DFT results

Calculations on SrZn2Al3 (space group P6/mmm) with r2SCAN meta-GGA yield a mean Sr Bader volume of 19.2 Å³, a mean Zn Bader volume of 21.6 Å³ and a mean Al Bader volume of 18.4 Å³.

Calculations on orthorhombic Pd8Mn2P (space group Immm, no. 71) with r2SCAN meta-GGA yield a mean Mn Bader volume of 11.0 Å³, a mean Pd Bader volume of 16.4 Å³ and a mean P Bader volume of 11.9 Å³.

With r2SCAN+rVV10, we obtain for orthorhombic InBiTe (space group Pnma, no. 62) a mean Bi Bader volume of 37.7 Å³, a mean In Bader volume of 25.2 Å³ and a mean Te Bader volume of 40.7 Å³.

Calculations on monoclinic CuBi2CaBa2F14 (space group C2/c, no. 15) with r2SCAN+U yield a mean Ba Bader volume of 24.7 Å³, a mean Ca Bader volume of 11.4 Å³, a mean Bi Bader volume of 16.5 Å³, a mean Cu Bader volume of 9.4 Å³ and a mean F Bader volume of 14.9 Å³.

Calculations on Ti4FeZn3 (space group P4/mmm) with r2SCAN meta-GGA yield a mean Ti Bader volume of 11.5 Å³, a mean Fe Bader volume of 17.2 Å³ and a mean Zn Bader volume of 18.7 Å³.

Calculations on BaPtSi4 (space group C2/m) with r2SCAN meta-GGA yield a mean Ba Bader volume of 23.5 Å³, a mean Pt Bader volume of 26.2 Å³ and a mean Si Bader volume of 17.9 Å³.

With r2SCAN meta-GGA, we obtain for tetragonal GaScCa2O (space group P4/mmm, no. 123) a mean Ca Bader volume of 13.7 Å³, a mean Sc Bader volume of 14.7 Å³, a mean Ga Bader volume of 41.9 Å³ and a mean O Bader volume of 14.0 Å³.

With r2SCAN+rVV10, we obtain for monoclinic In2Ba3I8 (space group C2/m, no. 12) a mean Ba Bader volume of 29.6 Å³, a mean In Bader volume of 33.2 Å³ and a mean I Bader volume of 58.8 Å³.

With r2SCAN+U, we obtain for monoclinic WNiZn2O6 (space group P21/c, no. 14) a mean Zn Bader volume of 9.1 Å³, a mean Ni Bader volume of 8.8 Å³, a mean W Bader volume of 8.4 Å³ and a mean O Bader volume of 11.2 Å³.

Calculations on orthorhombic MgY6La2 (space group Pnnm, no. 58) with r2SCAN meta-GGA yield a mean La Bader volume of 40.2 Å³, a mean Y Bader volume of 30.3 Å³ and a mean Mg Bader volume of 34.2 Å³.

With r2SCAN meta-GGA, we obtain for Hf4MoS (space group C2/m) a mean Hf Bader volume of 18.5 Å³, a mean Mo Bader volume of 25.5 Å³ and a mean S Bader volume of 20.3 Å³.

With r2SCAN meta-GGA, we obtain for cubic In12Mn (space group Im-3, no. 204) a mean Mn Bader volume of 16.6 Å³ and a mean In Bader volume of 25.6 Å³.

Calculations on rhombohedral InFeBi2O6 (space group R3, no. 146) with r2SCAN+U yield a mean Bi Bader volume of 18.5 Å³, a mean Fe Bader volume of 8.0 Å³, a mean In Bader volume of 11.7 Å³ and a mean O Bader volume of 13.1 Å³.

Calculations on monoclinic AgTeO4 (space group P2/m, no. 10) with r2SCAN+rVV10 yield a mean Ag Bader volume of 14.8 Å³, a mean Te Bader volume of 9.4 Å³ and a mean O Bader volume of 13.6 Å³.

With r2SCAN meta-GGA, we obtain for Hf3Cu4Sn2 (space group P-62m) a mean Hf Bader volume of 15.7 Å³, a mean Cu Bader volume of 14.9 Å³ and a mean Sn Bader volume of 24.3 Å³.

Calculations on orthorhombic BiTl2Cs (space group Pmmn, no. 59) with r2SCAN+rVV10 yield a mean Cs Bader volume of 40.1 Å³, a mean Tl Bader volume of 36.1 Å³ and a mean Bi Bader volume of 44.0 Å³.

With r2SCAN meta-GGA, we obtain for rhombohedral Al2Ga2Ag (space group R-3m, no. 166) a mean Ag Bader volume of 19.0 Å³, a mean Ga Bader volume of 18.1 Å³ and a mean Al Bader volume of 14.7 Å³.

With r2SCAN meta-GGA, we obtain for monoclinic Au3CaGe2 (space group C2/m, no. 12) a mean Ca Bader volume of 13.2 Å³, a mean Au Bader volume of 22.7 Å³ and a mean Ge Bader volume of 18.0 Å³.

With r2SCAN meta-GGA, we obtain for tetragonal ordered La2Mg0.5Zn0.5 (space group P4/mmm, no. 123) a mean La Bader volume of 33.2 Å³, a mean Mg Bader volume of 30.0 Å³ and a mean Zn Bader volume of 29.5 Å³.

With r2SCAN meta-GGA, we obtain for tetragonal ordered Mg0.5Zn0.5Ag3 (space group P4/mmm, no. 123) a mean Mg Bader volume of 6.1 Å³, a mean Ag Bader volume of 19.3 Å³ and a mean Zn Bader volume of 14.0 Å³.

With r2SCAN+rVV10, we obtain for triclinic C36H26Cl2N2O8 (space group P-1, no. 2) a mean C Bader volume of 9.8 Å³, a mean H Bader volume of 5.3 Å³, a mean O Bader volume of 17.2 Å³, a mean N Bader volume of 13.7 Å³ and a mean Cl Bader volume of 28.2 Å³.

Calculations on orthorhombic RuNiFe2P2 (space group Pmc21, no. 26) with r2SCAN meta-GGA yield a mean Fe Bader volume of 9.6 Å³, a mean Ni Bader volume of 9.6 Å³, a mean Ru Bader volume of 13.9 Å³ and a mean P Bader volume of 12.7 Å³.

With r2SCAN meta-GGA, we obtain for Hf5TaRh4 (space group P4/mmm) a mean Hf Bader volume of 14.0 Å³, a mean Ta Bader volume of 22.4 Å³ and a mean Rh Bader volume of 21.2 Å³.

Calculations on tetragonal Ga4Ce3Cl (space group I4/mcm, no. 140) with r2SCAN meta-GGA yield a mean Ce Bader volume of 22.5 Å³, a mean Ga Bader volume of 23.5 Å³ and a mean Cl Bader volume of 22.6 Å³.